formula; symmetry; functional; result; experiment
HgMnCl4; R-3m, rhombohedral; r2SCAN+U+rVV10; mean spins with what they induce (Mn) 5 μB; -
Ag2PbGeS4; Ama2, orthorhombic; r2SCAN shifted to the HSE06 gap with spin–orbit coupling; "refractive index at 589 nm (along a) 3.26; refractive index at 589 nm (along b) 3.11; refractive index at 589 nm (along c) 3.14"; -
Na3BaSr2Sb2As; Amm2, orthorhombic; r2SCAN+rVV10; "mean Bader basin volume (Na) 10.7 Å³; mean Bader basin volume (Ba) 31.2 Å³; mean Bader basin volume (Sr) 22.9 Å³; mean Bader basin volume (Sb) 58.0 Å³; mean Bader basin volume (As) 55.2 Å³"; -
BVO; C2, monoclinic; r²SCAN; "electron mass (at 7° from [10−1]) 0.94 m_e; electron mass (along b) 1.8 m_e; electron mass (at 19° from [101]) 2.1 m_e"; -
Ti3PtAl2C; Fd-3m, cubic; r²SCAN; "reflectance (450 nm) 41 %; reflectance (550 nm) 46 %; reflectance (633 nm) 54 %; reflectance (650 nm) 54 %"; -
antimony(III) oxide; Pccn, orthorhombic; GW (G0W0 from r2SCAN); calculated band gap 3.84 eV; optical gap = 3.3 eV (orthorhombic)
Tl3MnSe4; I-43m, cubic; r2SCAN+rVV10; "site moments (Mn) 2.58 μB; site moments (Se) -0.11 μB"; -
Li2MnO2; P-3m1, trigonal; r2SCAN+U; largest spin moment within a sphere 4.28 μB; -